Calculated properties

| Formula | Symmetry | Method | Magnetic moment [μ_B/atom] |
|---|---|---|---|
| CrTi5MoN7 | R3m | PBEsol | 0.15 |